PBEsol ΔSCF on r²SCAN+rVV10 geometries predicts that a C atom (bonded to H and 2 C, and to Si of the surface; one of 3 alike) of intact adsorbed aniline on clean NiSi(010) (Pnma setting, b the shortest axis) (coverage 0.89 per nm²) (remark: its lab check passed, but had no case like this; the thin slab distorts; the surface is metastable, as it has a lower form) has a C 1s BE (vs. EF, one-point calibration to experiment) of 284.86 eV.

PBEsol ΔSCF on r²SCAN+rVV10 geometries gives a C atom (in C3H6O2; bonded to 2 O and C, and to C of the surface) of reacted EtCOOH (turned into C4H9O2 (with CH3 from the slab, on Si)) on α-cristobalite SiO2(101) with OSiMe3 and OH coverages of 2.4 and 2.4 nm⁻² (coverage 0.61 per nm²) (remark: its lab check passed, but had no case like this; one of several forms of this termination; other products may be lower) a C 1s core-electron binding energy (CEBE) from the adsorbate-free substrate's vacuum level on a scale anchored to one measured line of 292.58 eV.